Calculated properties

Calculations on GaBAs2 (P-4m2) (-2.4% biaxial strain in the (001) plane) with DFT (PBE) yield a strain energy per atom of 12.45 meV atom⁻¹ and an average in-plane stress (σxx + σyy)/2 (tensile > 0) of -4.461 GPa. Calculations on VZn3 (Pm-3m) (at 4 GPa) with PET-OMAD-S (machine-learned potential) (remark: without LO-TO splitting) yield a highest Γ-point phonon frequency of 289 cm-1.